r²SCAN run on MgHfB4 [P6/mmm] finished: N(E_F) with SOC = 0.11 per eV per atom, atomization energy per atom with SOC = 6.01 eV atom⁻¹
r²SCAN run on Ti4Nb4Ir [I4/mmm] finished: N(E_F) with SOC = 1.37 per eV per atom, atomization energy per atom with SOC = 5.83 eV atom⁻¹
r²SCAN run on SrLaSn2 [No. 26] finished: N(E_F) with SOC = 0.62 per eV per atom
r²SCAN run on Bi3Ni18AsS16 [No. 139] finished: N(E_F) with SOC = 0.27 per eV per atom
r²SCAN run on Ru2WGa [P4/mmm] finished: N(E_F) with SOC = 0.58 per eV per atom
r²SCAN run on VFeRuIr [Pmmm] finished: N(E_F) with SOC = 0.67 per eV per atom, atomization energy per atom with SOC = 5.70 eV atom⁻¹
r²SCAN run on beta-TiPt finished: N(E_F) with SOC = 1.22 per eV per atom, atomization energy per atom with SOC = 5.72 eV atom⁻¹
r²SCAN run on Ta3Fe7NiPt [No. 156] finished: N(E_F) with SOC = 0.99 per eV per atom, atomization energy per atom with SOC = 5.51 eV atom⁻¹
r²SCAN run on Sr2Ir3CuGa4 [No. 115] finished: N(E_F) with SOC = 0.45 per eV per atom
r²SCAN run on Zr6GaSb2 [No. 189] finished: N(E_F) with SOC = 0.30 per eV per atom
r²SCAN run on BaPt2Cu [R-3m] finished: N(E_F) with SOC = 0.55 per eV per atom
r²SCAN run on ScPt2Ga2 [No. 11] finished: N(E_F) with SOC = 0.31 per eV per atom
r2SCAN+rVV10 run on Ag5Au2Te4 [C2/m] finished: N(E_F) with SOC = 0.26 per eV per atom
r²SCAN run on RuInSn [P4/nmm] finished: N(E_F) with SOC = 0.29 per eV per atom
r²SCAN run on CePaS3 [Pnma] finished: N(E_F) with SOC = 0.61 per eV per atom
r²SCAN run on Pt7ZnGe2Bi2 [I4/mmm] finished: N(E_F) with SOC = 0.45 per eV per atom
r²SCAN run on Hf2Ni3Al9 [No. 15] finished: N(E_F) with SOC = 0.36 per eV per atom, atomization energy per atom with SOC = 4.65 eV atom⁻¹
r²SCAN run on VWCoIr [Pmmm] finished: N(E_F) with SOC = 0.75 per eV per atom, atomization energy per atom with SOC = 6.00 eV atom⁻¹
r²SCAN run on Y3AuGe3 [C2/m] finished: N(E_F) with SOC = 0.30 per eV per atom
r²SCAN run on Au2PtIn [No. 119] finished: N(E_F) with SOC = 0.31 per eV per atom
r²SCAN run on TaNbIrPt [No. 47] finished: N(E_F) with SOC = 0.63 per eV per atom, atomization energy per atom with SOC = 7.03 eV atom⁻¹
r²SCAN run on Ta5W2 [No. 166] finished: N(E_F) with SOC = 0.96 per eV per atom, atomization energy per atom with SOC = 7.60 eV atom⁻¹
r²SCAN run on Mg5Pt [No. 63] finished: N(E_F) with SOC = 0.39 per eV per atom, atomization energy per atom with SOC = 2.60 eV atom⁻¹
r²SCAN run on Sc2Ir4GaAl [No. 123] finished: N(E_F) with SOC = 0.08 per eV per atom